First-principles data

Na2H2SSe (Pm, #6) | r²SCAN | average Na-site bond length (10 nearest neighbors) 2.956 Å
NaHS (P21/m, #11) | r²SCAN | average Na-site bond length (10 nearest neighbors) 2.891 Å